We ran transition-state theory with Eckart tunneling on ωB97M-V//ωB97X-D3(BJ) on Ta(CH$_{3}$)$_{2}$Cl$_{3}$ + HCl → Ta(CH$_{3}$)Cl$_{4}$ + CH$_{4}$ (gas-phase protonolysis) (remark: this method missed its lab check on rates) and found that its log10 of the fraction of collisions leading to reaction at 100 °C (high-pressure limit) is -9.4, its log10 of the fraction of collisions leading to reaction at 200 °C (high-pressure limit) is -8.3, its log10 of the fraction of collisions leading to reaction at 300 °C (high-pressure limit) is -7.6 and its log10 of the fraction of collisions leading to reaction at 400 °C (high-pressure limit) is -7.1. We ran transition-state theory with Eckart tunneling on ωB97M-V//ωB97X-D3(BJ) on the gas-phase ligand exchange CpMo(CO)2(allyl) + SiH(CH$_{3}$)$_{3}$ → CpMo(CO)2H + Si(CH$_{2}$CHCH$_{2}$)(CH$_{3}$)$_{3}$ (remark: not checked against measurements) and found that its log10 of the fraction of collisions leading to reaction at 100 °C (high-pressure limit) is -30.0, its log10 of the fraction of collisions leading to reaction at 200 °C (high-pressure limit) is -25.0, its log10 of the fraction of collisions leading to reaction at 300 °C (high-pressure limit) is -21.7 and its log10 of the fraction of collisions leading to reaction at 400 °C (high-pressure limit) is -19.4. When the bimolecular gas-phase addition step SiH$_{2}$Cl$_{2}$ + VOCl$_{3}$ → V(SiH$_{2}$ClO)Cl$_{4}$ is calculated with transition-state theory with Eckart tunneling on ωB97M-V//ωB97X-D3(BJ) (remark: not checked against measurements; may be far slower at low pressure), the log10 of the fraction of collisions leading to reaction at 100 °C (high-pressure limit) is -23.3, the log10 of the fraction of collisions leading to reaction at 200 °C (high-pressure limit) is -19.6, the log10 of the fraction of collisions leading to reaction at 300 °C (high-pressure limit) is -17.1 and the log10 of the fraction of collisions leading to reaction at 400 °C (high-pressure limit) is -15.4. When the gas-phase oxidative addition Rh(EtCp)(CO) + H2O → RhH(EtCp)(OH)(CO) is calculated with transition-state theory with Eckart tunneling on ωB97M-V//ωB97X-D3(BJ) (remark: this method missed its lab check on rates; may be far slower at low pressure), the log10 of the fraction of collisions leading to reaction at 100 °C (high-pressure limit) is -7.6, the log10 of the fraction of collisions leading to reaction at 200 °C (high-pressure limit) is -7.1, the log10 of the fraction of collisions leading to reaction at 300 °C (high-pressure limit) is -6.7 and the log10 of the fraction of collisions leading to reaction at 400 °C (high-pressure limit) is -6.4. When the gas-phase protolysis RuOF3I + HI → RuOF2I2 + HF is calculated with transition-state theory with Eckart tunneling on ωB97M-V//ωB97X-D3(BJ) (remark: this method missed its lab check on rates), the log10 of the fraction of collisions leading to reaction at 100 °C (high-pressure limit) is -10.3, the log10 of the fraction of collisions leading to reaction at 200 °C (high-pressure limit) is -9.1, the log10 of the fraction of collisions leading to reaction at 300 °C (high-pressure limit) is -8.2 and the log10 of the fraction of collisions leading to reaction at 400 °C (high-pressure limit) is -7.6. We ran transition-state theory with Eckart tunneling on ωB97M-V//ωB97X-D3(BJ) on the gas-phase protonolysis of CpTa(CO)4 by CH$_{3}$OH, giving Ta(CH$_{3}$O)(CO)$_{4}$ and CpH (remark: this method missed its lab check on rates) and found that its log10 of the fraction of collisions leading to reaction at 100 °C (high-pressure limit) is -22.5, its log10 of the fraction of collisions leading to reaction at 200 °C (high-pressure limit) is -18.9, its log10 of the fraction of collisions leading to reaction at 300 °C (high-pressure limit) is -16.6 and its log10 of the fraction of collisions leading to reaction at 400 °C (high-pressure limit) is -14.9. We ran transition-state theory with Eckart tunneling on ωB97M-V//ωB97X-D3(BJ) on the gas-phase protolysis WO(OH)3F + H2O → WO(OH)4 + HF (remark: this method missed its lab check on rates) and found that its log10 of the fraction of collisions leading to reaction at 100 °C (high-pressure limit) is -7.2, its log10 of the fraction of collisions leading to reaction at 200 °C (high-pressure limit) is -6.5, its log10 of the fraction of collisions leading to reaction at 300 °C (high-pressure limit) is -6.2 and its log10 of the fraction of collisions leading to reaction at 400 °C (high-pressure limit) is -6.0. We ran transition-state theory with Eckart tunneling on ωB97M-V//ωB97X-D3(BJ) on the gas-phase protolysis VOCl3 + (CH3)3CNH2 → VO((CH3)3CNH)Cl2 + HCl (remark: this method missed its lab check on rates) and found that its log10 of the fraction of collisions leading to reaction at 100 °C (high-pressure limit) is -12.1, its log10 of the fraction of collisions leading to reaction at 200 °C (high-pressure limit) is -10.9, its log10 of the fraction of collisions leading to reaction at 300 °C (high-pressure limit) is -10.0 and its log10 of the fraction of collisions leading to reaction at 400 °C (high-pressure limit) is -9.4. When Sn(CH$_{3}$)(NH$_{2}$)$_{3}$ + NH$_{3}$ → Sn(NH$_{2}$)$_{4}$ + CH$_{4}$ (gas-phase protonolysis) is calculated with transition-state theory with Eckart tunneling on ωB97M-V//ωB97X-D3(BJ) (remark: this method missed its lab check on rates), the log10 of the fraction of collisions leading to reaction at 100 °C (high-pressure limit) is -26.1, the log10 of the fraction of collisions leading to reaction at 200 °C (high-pressure limit) is -21.8, the log10 of the fraction of collisions leading to reaction at 300 °C (high-pressure limit) is -18.9 and the log10 of the fraction of collisions leading to reaction at 400 °C (high-pressure limit) is -16.9. When TiCl$_{4}$ + PH$_{3}$ → Ti(PH$_{2}$)Cl$_{3}$ + HCl (gas-phase protonolysis) is calculated with transition-state theory with Eckart tunneling on ωB97M-V//ωB97X-D3(BJ) (remark: this method missed its lab check on rates), the log10 of the fraction of collisions leading to reaction at 100 °C (high-pressure limit) is -25.4, the log10 of the fraction of collisions leading to reaction at 200 °C (high-pressure limit) is -20.7, the log10 of the fraction of collisions leading to reaction at 300 °C (high-pressure limit) is -17.7 and the log10 of the fraction of collisions leading to reaction at 400 °C (high-pressure limit) is -15.5. We ran transition-state theory with Eckart tunneling on ωB97M-V//ωB97X-D3(BJ) (ωB97X-V for some structures) on the ligand redistribution ReCl$_{5}$(g) + BH$_{3}$(g) → ReHCl$_{4}$(g) + BH$_{2}$Cl(g) (remark: not checked against measurements; overstated, as the saddle lies below the reactants; strong spin-orbit coupling is left out) and found that its log10 of the fraction of collisions leading to reaction at 100 °C (high-pressure limit) is -2.3, its log10 of the fraction of collisions leading to reaction at 200 °C (high-pressure limit) is -2.4, its log10 of the fraction of collisions leading to reaction at 300 °C (high-pressure limit) is -2.5 and its log10 of the fraction of collisions leading to reaction at 400 °C (high-pressure limit) is -2.5. When the formation of Rh(CO)$_{4}$ and NH$_{3}$ from RhH(CO)$_{4}$ and NH$_{2}$ via gas-phase abstraction is calculated with transition-state theory with Eckart tunneling on ωB97M-V//ωB97X-D3(BJ) (remark: not checked against measurements; overstated, as the saddle lies below the reactants), the log10 of the fraction of collisions leading to reaction at 100 °C (high-pressure limit) is -3.2, the log10 of the fraction of collisions leading to reaction at 200 °C (high-pressure limit) is -3.3, the log10 of the fraction of collisions leading to reaction at 300 °C (high-pressure limit) is -3.3 and the log10 of the fraction of collisions leading to reaction at 400 °C (high-pressure limit) is -3.3. We ran transition-state theory with Eckart tunneling on ωB97M-V//ωB97X-D3(BJ) on the ligand redistribution SnH$_{2}$(CH$_{3}$)$_{2}$(g) + BH$_{3}$(g) → SnH$_{3}$(CH$_{3}$)(g) + BH$_{2}$CH$_{3}$(g) (remark: not checked against measurements) and found that its log10 of the fraction of collisions leading to reaction at 100 °C (high-pressure limit) is -8.6, its log10 of the fraction of collisions leading to reaction at 200 °C (high-pressure limit) is -7.7, its log10 of the fraction of collisions leading to reaction at 300 °C (high-pressure limit) is -7.0 and its log10 of the fraction of collisions leading to reaction at 400 °C (high-pressure limit) is -6.6. When the oxidative addition RhCl3(g) + CH4(g) → RhH(CH3)Cl3(g) is calculated with transition-state theory with Eckart tunneling on ωB97M-V//ωB97X-D3(BJ) (remark: this method missed its lab check on rates; a ground state's spin is unsure; a lower saddle may exist; needs a change of spin, so may be far slower; may be far slower at low pressure; a path in another spin may be far faster), the common logarithm of the high-pressure-limit reaction probability per collision at 100 °C on the triplet potential energy surface is -21.2, the common logarithm of the high-pressure-limit reaction probability per collision at 200 °C on the triplet potential energy surface is -17.4, the common logarithm of the high-pressure-limit reaction probability per collision at 300 °C on the triplet potential energy surface is -14.8 and the common logarithm of the high-pressure-limit reaction probability per collision at 400 °C on the triplet potential energy surface is -13.0. When the gas-phase protolysis TaH3Cp2 + CH3OH → TaH2(CH3O)Cp2 + H2 is calculated with transition-state theory with Eckart tunneling on ωB97M-V//ωB97X-D3(BJ) (remark: this method missed its lab check on rates), the log10 of the fraction of collisions leading to reaction at 100 °C (high-pressure limit) is -22.9, the log10 of the fraction of collisions leading to reaction at 200 °C (high-pressure limit) is -19.1, the log10 of the fraction of collisions leading to reaction at 300 °C (high-pressure limit) is -16.6 and the log10 of the fraction of collisions leading to reaction at 400 °C (high-pressure limit) is -14.9. When the gas-phase ligand exchange Ir(Me-amd)(CO)2 + Si2H6 → IrH(CO)2 + CH3NC(CH3)N(CH3)SiH2SiH3 (Me-amd: N,N'-dimethylacetamidinate) is calculated with transition-state theory with Eckart tunneling on ωB97M-V//ωB97X-D3(BJ) (remark: not checked against measurements), the log10 of the fraction of collisions leading to reaction at 100 °C (high-pressure limit) is -15.1, the log10 of the fraction of collisions leading to reaction at 200 °C (high-pressure limit) is -11.7, the log10 of the fraction of collisions leading to reaction at 300 °C (high-pressure limit) is -10.5 and the log10 of the fraction of collisions leading to reaction at 400 °C (high-pressure limit) is -9.8. When Al(C$_{2}$H$_{5}$)I$_{2}$ + HI → AlI$_{3}$ + C$_{2}$H$_{6}$ (gas-phase protonolysis) is calculated with transition-state theory with Eckart tunneling on ωB97M-V//ωB97X-D3(BJ) (remark: this method missed its lab check on rates), the log10 of the fraction of collisions leading to reaction at 100 °C (high-pressure limit) is -7.6, the log10 of the fraction of collisions leading to reaction at 200 °C (high-pressure limit) is -7.0, the log10 of the fraction of collisions leading to reaction at 300 °C (high-pressure limit) is -6.5 and the log10 of the fraction of collisions leading to reaction at 400 °C (high-pressure limit) is -6.2. We ran transition-state theory with Eckart tunneling on ωB97M-V//ωB97X-D3(BJ) on the gas-phase protolysis AlF3 + PH3 → Al(PH2)F2 + HF (remark: this method missed its lab check on rates) and found that its log10 of the fraction of collisions leading to reaction at 100 °C (high-pressure limit) is -17.2, its log10 of the fraction of collisions leading to reaction at 200 °C (high-pressure limit) is -14.3, its log10 of the fraction of collisions leading to reaction at 300 °C (high-pressure limit) is -12.4 and its log10 of the fraction of collisions leading to reaction at 400 °C (high-pressure limit) is -11.0. We ran transition-state theory with Eckart tunneling on ωB97M-V//ωB97X-D3(BJ) on oxygen atom transfer between MoBr$_{4}$ and N$_{2}$O to give MoOBr$_{4}$ and N$_{2}$ in the gas phase (remark: this method missed its lab check on rates; spin-contaminated; needs a change of spin, so may be far slower; a path in another spin may be far faster; a far lower saddle may exist) and found that its log10 per-collision reaction probability (singlet PES, HPL, 100 °C) is -24.8, its log10 per-collision reaction probability (singlet PES, HPL, 200 °C) is -20.4, its log10 per-collision reaction probability (singlet PES, HPL, 300 °C) is -17.5 and its log10 per-collision reaction probability (singlet PES, HPL, 400 °C) is -15.5. When the gas-phase abstraction Nb(CH3)3Cl2 + Cl → Nb(CH2)(CH3)2Cl2 + HCl is calculated with transition-state theory with Eckart tunneling on ωB97M-V//ωB97X-D3(BJ) (remark: not checked against measurements), the log10 of the fraction of collisions leading to reaction at 100 °C (high-pressure limit) is -0.8, the log10 of the fraction of collisions leading to reaction at 200 °C (high-pressure limit) is -1.0, the log10 of the fraction of collisions leading to reaction at 300 °C (high-pressure limit) is -1.2 and the log10 of the fraction of collisions leading to reaction at 400 °C (high-pressure limit) is -1.3.